{"formula": "HfZrGe2O8", "sg": "No. 8", "case": "at a pressure of 5 GPa", "xc": "r2SCAN", "maximum distance from O to its first-shell neighbors [angstrom]": 2.171, "dilatation ΔV/V [%]": -2.444}
{"formula": "ZrO2", "sg": "Pca21", "case": "+1% biaxial strain in the (010) plane", "xc": "r2SCAN", "maximum distance from O to its first-shell neighbors [angstrom]": 2.309, "ε⊥ (normal to the (010) plane) [%]": -0.661}
{"formula": "selenium oxydifluoride", "sg": "No. 1", "case": "at a pressure of 2 GPa", "xc": "rVV10", "maximum distance from O to its first-shell neighbors [angstrom]": 1.618, "dilatation ΔV/V [%]": -11.35}
{"formula": "brownmillerite Sr2In2O5", "sg": "No. 46", "case": "+0.8% strain applied along the [100] axis", "xc": "r2SCAN", "maximum distance from O to its first-shell neighbors [angstrom]": 2.664, "⟨ε⊥⟩ [%]": -0.269}
{"formula": "magnesium metasilicate", "sg": "No. 12", "case": "+1.6% biaxial strain parallel to (001)", "xc": "r2SCAN", "maximum distance from O to its first-shell neighbors [angstrom]": 1.710, "ε⊥ (normal to the (001) plane) [%]": -0.528}
{"formula": "BeCd2O3", "sg": "Imm2", "case": "-2.4% biaxial strain in the (001) plane", "xc": "HSE06", "maximum distance from O to its first-shell neighbors [angstrom]": 1.797, "ε⊥ (normal to the (001) plane) [%]": 2.970}
{"formula": "Na4H2O2BrCl", "sg": "No. 6", "case": "-2% strain applied along the [010] axis", "xc": "HSE06", "maximum distance from O to its first-shell neighbors [angstrom]": 0.962, "⟨ε⊥⟩ [%]": 0.615}
{"formula": "aluminium oxide", "sg": "No. 36", "xc": "r2SCAN", "maximum distance from O to its first-shell neighbors [angstrom]": 1.800}
{"formula": "Hf3CO2", "sg": "No. 71", "case": "-2% biaxial strain parallel to (001)", "xc": "r2SCAN", "maximum distance from O to its first-shell neighbors [angstrom]": 2.433, "ε⊥ (normal to the (001) plane) [%]": 2.107}
{"formula": "BiSb3O8", "sg": "No. 5", "case": "+3% (001) biaxial strain, out-of-plane dimension fixed", "xc": "r2SCAN", "remark": "doubtful: two programs disagree under PBEsol", "maximum distance from O to its first-shell neighbors [angstrom]": 2.236}
{"formula": "wolframite-type magnesium tungsten oxide", "case": "-2% biaxial strain parallel to (001)", "xc": "HSE06", "maximum distance from O to its first-shell neighbors [angstrom]": 2.109, "ε⊥ (normal to the (001) plane) [%]": 1.369}
{"formula": "CaSbO2Cl", "sg": "No. 11", "case": "-1% biaxial strain parallel to (001)", "xc": "r2SCAN", "maximum distance from O to its first-shell neighbors [angstrom]": 2.172, "ε⊥ (normal to the (001) plane) [%]": 0.738}